First-principles data

compound & system & functional & result \\
\hline
gaseous PCl & name: phosphorus monochloride & ωB97M-V//ωB97X-D3(BJ) & weight of P-centered 3p orbitals in the vertical-ionization hole orbital 81 %; weight of Cl-centered 3p orbitals in the vertical-ionization hole orbital 18 %; root-mean-square radius of the orbital emptied on vertical ionisation 1.6 angstrom \\
gaseous PH2(SiH3) & name: (silyl)phosphine & ωB97M-V//ωB97X-D3(BJ) & weight of P-centered 3p orbitals in the vertical-ionization hole orbital 71 %; weight of P-centered 3s orbitals in the vertical-ionization hole orbital 11 %; weight of H-centered 1s orbitals in the vertical-ionization hole orbital 8 %; weight of Si-centered 3p orbitals in the vertical-ionization hole orbital 8 %; root-mean-square radius of the orbital emptied on vertical ionisation 1.7 angstrom \\
gaseous PMe2(OtBu) & name: (tert-butoxy)dimethylphosphine & ωB97M-V//ωB97X-D3(BJ) & weight of P-centered 3p orbitals in the vertical-ionization hole orbital 52 %; weight of O-centered 2p orbitals in the vertical-ionization hole orbital 14 %; weight of P-centered 3s orbitals in the vertical-ionization hole orbital 13 %; weight of C-centered 2p orbitals in the vertical-ionization hole orbital 10 %; weight of H-centered 1s orbitals in the vertical-ionization hole orbital 7 %; root-mean-square radius of the orbital emptied on vertical ionisation 1.7 angstrom \\
gaseous PH & name: phosphorus monohydride & ωB97M-V//ωB97X-D3(BJ) & weight of P-centered 3p orbitals in the vertical-ionization hole orbital 99 %; root-mean-square radius of the orbital emptied on vertical ionisation 1.4 angstrom \\
gaseous PCl2 & name: phosphorus dichloride & ωB97M-V//ωB97X-D3(BJ) & weight of P-centered 3p orbitals in the vertical-ionization hole orbital 71 %; weight of Cl-centered 3p orbitals in the vertical-ionization hole orbital 27 %; root-mean-square radius of the orbital emptied on vertical ionisation 1.7 angstrom \\
gaseous PMe2(NHtBu) & name: (tert-butylamino)dimethylphosphine & ωB97M-V//ωB97X-D3(BJ) & weight of P-centered 3p orbitals in the vertical-ionization hole orbital 62 %; weight of P-centered 3s orbitals in the vertical-ionization hole orbital 14 %; weight of H-centered 1s orbitals in the vertical-ionization hole orbital 11 %; weight of C-centered 2p orbitals in the vertical-ionization hole orbital 9 %; root-mean-square radius of the orbital emptied on vertical ionisation 1.7 angstrom \\
gaseous P(vinyl)3 & name: trivinylphosphine & ωB97M-V//ωB97X-D3(BJ) & weight of P-centered 3p orbitals in the vertical-ionization hole orbital 49 %; weight of C-centered 2p orbitals in the vertical-ionization hole orbital 36 %; weight of P-centered 3s orbitals in the vertical-ionization hole orbital 10 %; root-mean-square radius of the orbital emptied on vertical ionisation 2.0 angstrom \\